Crystal, System, Functional, Au(center)–F(ligand) distance [angstrom], Bond angle ∠(F–Au–F) [deg]
gaseous AuF2⁻, "singlet, anion of: gold difluoride", ωB97X-D3(BJ), 1.990, 180